Computed values

HSE06 ΔSCF on r2SCAN+rVV10 geometries predicts that a surface In atom (bonded to 5 O, and to O of the adsorbate; 1.5 Å below the adsorbate-free surface's top heavy atom; one of 2 alike) beside reacted HCOOH (split into CHO2 (on In) and H (on O)) on fluorinated bixbyite In2O3(111), with 3.4 bridging F per nm² (coverage 0.56 per nm²) (remark: its lab check passed, but had no case like this; its calibration, in a metal, may not carry over; other products may be lower) has an E<sub>B</sub>(In 3d5/2) (adsorbate-free surface E<sub>vac</sub> = 0, calibrated to one experimental line) of 450.20 eV.